The (001) surface of elemental silicon (Si) (16.3-Å-thick slab passivated with hydrogen) was studied in PBE, where its E_surf with the bulk solid and H2 molecules as reference states equals 0.471 J/m2.